Computed values

| Formula | Space group | Case | Theory | Remark | Result |
|---|---|---|---|---|---|
| 1T-HfS2 | - | Mg incorporated on the Hf sublattice, 1 in 9 | DFT-HSE06 | doubtful: it includes the strain energy of another functional's geometry | substitution energy 5.10 eV |
| CoIrTi4 | P4/mmm | (110) slab, 8.5 Å film | DFT-r2SCAN | - | work function 4.15 eV |
| Ir2Mo5VZr4 | Amm2 | - | PET-OMAD-S (machine-learned potential) | - | volume 17.1 Å³ per atom |
| HgCdTl4Si2Te8 | P-42m | - | DFT-HSE06 | - | computed band gap 1.22 eV |
| Si2Te | Cmcm | sheet, 3 layers | r2SCAN+rVV10 | - | density of states within about 0.2 eV of the Fermi level 0.073 states/eV per atom |
| FeYGe2 | R-3m | - | DFT-PBEsol | not the ground state | longitudinal speed of sound in a polycrystal 4.722 km/s; transverse speed of sound in a polycrystal 2.400 km/s; elastic Debye temperature 311.1 K |
| Co2PtSi2 | P4/mbm | (100) surface, 6.6 Å film | DFT (LDA) | - | net magnetic moment 0.13 μB per atom |
| Zr3Al2O | P4132 | (001) surface, 3.7 Å film | DFT-r2SCAN | - | work function 3.37 eV |
| Co9MoTi2 | R3m | - | DFT-r2SCAN | - | lattice constant a 5.026 Å; lattice constant c 18.32 Å |
| BeCN2 | I-4m2 | B incorporated on the C sublattice, 1 in 9 | PET-OMAD-S (machine-learned potential) | - | substitution energy 0.22 eV |
| RhTi3 | Cmcm | (001) slab, 8.8 Å film | DFT-PBEsol | - | density of states within about 0.2 eV of the Fermi level 1.282 states/eV per atom |
| TiCdTeO6 | P312 | (11-20) slab, 10.3 Å film | MACE-MPA-0+D3(BJ) (machine-learned potential) | - | surface energy 1.24 J/m² |
| Sn2Ge4SeTe5 | Pm | neutral Sn-on-Ge antisite (next to 1 Se and 5 Te), 24-atom cell | DFT-HSE06 | - | computed widest gap near the Fermi level 0.355 eV; computed gap between filled and empty levels 0.355 eV |
| Ni2As | Fm-3m | Ga incorporated on the As sublattice, 25% Ga | DFT-PBEsol | - | density of states within about 0.4 eV of the Fermi level 0.703 states/eV per atom |
| LaAcS4 | Cm | (010) slab, 12.9 Å film | DFT-HSE06 | - | computed band gap 2.73 eV |
| VTi3Zr2C6 | P4/mmm | Nb incorporated on the Ti sublattice (site 2 of 2), 1 in 12 | HSE12s | - | density of states within about 0.4 eV of the Fermi level 0.198 states/eV per atom |